MnSb₂F₈ [C2/m] | r²SCAN+U+rVV10 | energy of formation: -2.60 eV/atom